Crystal & Case & Theory & Remark & ΔEB(O 1s) relative to the same site in the perfect lattice [eV] & O 1s core-level binding energy shift relative to the average over O sites in the perfect crystal [eV] & O 1s initial-state CLS vs. the equivalent site in defect-free bulk [eV] & Core-hole screening component of the oxygen 1s XPS chemical shift vs. the same crystallographic site in the defect-free crystal [eV] \\
\hline
monoclinic zirconium oxide & germanium substitutional on zirconium paired with the fluorine interstitial (Ge(Zr)–Fᵢ), charge -3, atom: O with 1 Ge at 1.94 Å, 2 Zr at 2.07 to 2.12 Å and 1 F at 2.47 Å, 1.9 Å from the defect & r2SCAN ΔSCF & such values missed their lab check & -0.68 & -0.91 & -0.59 & -0.09 \\